Simulation summary

SnSi₃O₈ (C2, no. 5) by MACE-MPA-0 (machine-learned potential) => atomic volume 17.0 Å³ per atom